| Crystal | Case | Theory | Remark | Result |
|---|---|---|---|---|
| CF3COOH on Si(100)-(2×1) with each dimer atom capped by a single H | molecular adsorption, coverage 0.85 nm⁻² | r²SCAN+rVV10 | at best metastable, as a reacted form is lower in r2SCAN+rVV10 | shortest nonbonded distance from adsorbate H to surface H 1.65 Å; largest change in C-O bond length on adsorption -0.012 Å; largest change in O-H bond length on adsorption 0.012 Å; largest change in C-F bond length on adsorption 0.005 Å |
| MeSO3H adsorbed on Si0.5Ge0.5(100)-(2×1), with one H on each dimer atom | molecular adsorption, coverage 0.82 nm⁻² | r²SCAN+rVV10 | one random arrangement of the alloy | shortest nonbonded distance from adsorbate H to surface H 1.66 Å; largest change in S-O bond length on adsorption -0.015 Å; largest change in O-H bond length on adsorption 0.013 Å |
| SiH2(NHtBu)2 adsorbed on TiN(111), with a full layer of NH in the places of the next N | coverage 0.68 per nm², intact | r²SCAN+rVV10 | an idealized termination | shortest nonbonded distance from adsorbate H to surface H 2.03 Å |
| SiH2Me2 adsorbed on hydroxylated α-Al2O3(0001), with 15.3 bridging OH per nm² | molecular adsorption, coverage 0.73 nm⁻² | r²SCAN+rVV10 | - | shortest nonbonded distance from adsorbate H to surface H 1.91 Å |
| butane adsorbed on α-cristobalite SiO2(101) with 4.9 single silanols per nm² | molecular adsorption, coverage 0.61 nm⁻² | r²SCAN+rVV10 | - | shortest nonbonded distance from adsorbate H to surface H 2.22 Å |
| Pt(MeCp)Me3 adsorbed on hydroxylated wurtzite ZnO(10-10), with 3.0 terminal OH, 3.0 bridging OH and 3.0 H2O per nm² | coverage 0.75 per nm², intact | r²SCAN+rVV10 | - | shortest nonbonded distance from adsorbate H to surface H 2.09 Å |